Simulation summary

formula	space group	system	theory	remark	result
rhombohedral MgAg	R3̄m, #166	-4.5% (0001) biaxial strain, out-of-plane dimension fixed	DFT-LDA	without LO-TO splitting	highest phonon wavenumber at q = 0 (without LO–TO splitting) 278 cm⁻¹
A15 V₃Au	-	-	PET-OMat-S (machine-learned potential)	-	softest optical mode frequency at q = 0 (negative if unstable) 75.87 cm⁻¹
phenacite-type germanium nitride	-	-1% (0001) biaxial strain	DFT (PBE)	-	atomic volume 12.7 Å3/atom
CuPt-ordered Ga₀.₅Al₀.₅As	R3m, #160	at 2 gigapascals	DFT-LDA	-	softest optical mode frequency at q = 0 (negative if unstable) 61.01 cm⁻¹
grattarolaite (Fe₃PO₇)	-	-1.5% (0001) biaxial strain	DFT (PBE)	not the ground state	magnetic moment per atom 1.36 μ_B/atom
orthorhombic GaAlNP	Pmm2, #25	-	r2SCAN+D3(BJ)	-	atomic volume 14.9 Å3/atom
trigonal Ti₃VAl₂C₂	P3m1, #156	+2% (0001) biaxial strain	MACE-MPA-0 (machine-learned potential)	-	strain-induced change in total energy 10.41 meV atom⁻¹; mean in-plane stress σ_∥ (positive = tensile) 5.984 GPa
Mn2PAs	Pmn21	+1.5% biaxial strain in the (001) plane	DFT (PBE)	-	magnetic moment per atom 0.79 μ_B/atom